Simulation summary

With DFT-r2SCAN, we obtain for Sb (space group Im-3m) a density of states within about 0.2 eV of the Fermi level of 0.594 states/eV per atom and a mean Fermi velocity of 14.78 10⁵ m/s.
Calculations on Sr2Rh3Pt (space group R-3m) (pressurized to 2.5 GPa) with DFT-r2SCAN yield a calculated band gap of 0.00 eV.
Calculations on PtPdSi2 (space group P21/m) (+1.2% biaxial strain in the (010) plane) with DFT-PBEsol yield a density of states within about 0.2 eV of the Fermi level of 0.251 states/eV per atom, an energy relative to the unstrained cell of 2.534 meV/atom and a mean in-plane stress, positive in tension of 2.362 GPa.
With MACE-MPA-0 (machine-learned potential), we obtain for TiCr2Ag9 (space group P4/mmm) a lowest optical phonon at the zone centre (negative if imaginary) of 53.71 cm⁻¹.
With DFT-HSE06, we obtain for Cs2PuO2Br4 (space group C2/m) a net moment of 0.22 μB per atom.
Calculations on Ti2PtSe6 (space group C2/m) (pressurized to 4.5 GPa) with vdW-DF-C09 yield a density of states within about 0.2 eV of the Fermi level of 0.263 states/eV per atom.
With DFT-r2SCAN, we obtain for Cr6PdGa (space group Pm-3) a volume of 12.0 Å³ per atom.
With vdW-DF-C09, we obtain for RhSn2 (space group Fm-3m) an elastic constant C44 of 28.43 GPa, a Poisson's ratio (Hill average) of 0.367, a longitudinal speed of sound in a polycrystal of 4.158 km/s, a transverse speed of sound in a polycrystal of 1.903 km/s and an elastic Debye temperature of 229.2 K.
With DFT-PBEsol, we obtain for CoNi2Ge (space group P4/mmm) an elastic constant C12 of 192.2 GPa, an elastic constant C13 of 160.7 GPa, an elastic constant C33 of 331.1 GPa, an elastic constant C44 of 128.5 GPa, a largest spin moment on one atom of 0.629 μB and a magnetocrystalline anisotropy (positive for an easy axis) of 0.070 meV/atom.
With r2SCAN+D3(BJ), we obtain for CCl2OS (space group P2_1/c) a shear modulus (Hill average) of 5.14 GPa, a Young's modulus (Hill average) of 12.93 GPa and a Poisson's ratio (Hill average) of 0.258.
Calculations on δ-Pd2Al3 (space group P-3m1) (-2% uniaxial strain along [1-100]) with DFT-PBEsol yield a volume of 15.6 Å³ per atom.
Calculations on TiCoPtZn (space group F-43m) (lattice fixed to that of TiCoNiZn) with GAM yield an elastic Debye temperature of 400.0 K.